At the GGA-PBEsol level, a neutral O vacancy defect (site 6 of 8) in trigonal ordered Mg0.375Cd0.25Zn0.375O (space group P3m1) (64-atom cell, chemical potentials of the pure elements) shows an E_f of 4.0 eV. According to MACE-MPA-0 (machine-learned potential), neutral antisite Ru on the Ca sublattice in tetragonal RuCa6O8 (space group I4/mmm) (30-atom cell, chemical potentials of the pure elements) has an E_f of 6.1 eV. At the r2SCAN meta-GGA level, neutral antisite Mg on the Al sublattice in monoclinic AlMg2Ca3 (space group P2/m) (48-atom cell, chemical potentials of the pure elements) shows an E_f of 0.3 eV. According to GGA-PBEsol, a neutral Nb vacancy defect (next to 6 N) in monoclinic Nb4Ta2CN5 (space group C2/m) (36-atom cell, chemical potentials of the pure elements) has an E_f of 2.3 eV. At the PET-OMat-S (machine-learned potential) level, a neutral Ge vacancy defect in cubic W3Ge (space group Pm-3n) (supercell of 32 atoms, under tungsten-rich conditions) shows an E_f of 3.0 eV. At the HSE06 hybrid DFT level, a neutral H vacancy in BaHBr2 (space group P2/m) (32-atom cell, from the pure elements) shows an E_f of 2.1 eV. According to GGA-PBEsol, a neutral N self-interstitial in rhombohedral AlV2N (space group R-3m) (28-atom cell, chemical potentials of the pure elements) has an E_f of -1.3 eV. According to r2SCAN meta-GGA, a neutral K vacancy defect in trigonal BaKSb (space group P31m) (27-atom cell, chemical potentials of the pure elements) has an E_f of 1.6 eV.